A substitutional Fe atom in diamond cubic elemental silicon (charge -1, spin 5/2, about Td symmetry, nucleus: Si with 4 Si at 2.35 to 2.36 Å, 5.94 Å from the atom with the most spin, mean of 12 alike) was studied in r²SCAN on HSE06 geometries, where its net spin on the atom (in its Voronoi cell) equals 0.021 electrons.